Computed values

1. rhombohedral V2CS2 (space group R-3m): HSE06+D3(BJ) density of states within about 0.4 eV of the Fermi level 0.262 states/eV per atom
2. orthorhombic TaPd2 (space group Immm), Ga substituting for Pd (Ga_Pd), 1/18 substitution: r²SCAN+SOC density of states within about 0.4 eV of the Fermi level 0.527 states/eV per atom